Q: What does r2SCAN+rVV10//rev-vdW-DF2 give for CH3C(O)2CHC(CH3)O* dissociation to CH3C(O)2CHC(CH2)O* + H* at the (100) surface of rhodium (remark: the same calculation in rev-vdW-DF2 missed its lab check)?
A: The activation barrier relative to the adsorbed reactant is 0.14 eV.